Computed values

compound  space group  system  theory  remark  Griffith work of fracture after relaxation (both fracture surfaces together) [J/m^2]
Al  Fm-3m  cleavage through a sheet of Li on Al sites in the (111) plane, 3.63 Li per nm² or 1 per 4 primitive cells of the plane, neutral cell, cut between atomic planes 2.30 Å apart  PBEsol on rescaled r2SCAN geometries  not checked against measurements  1.825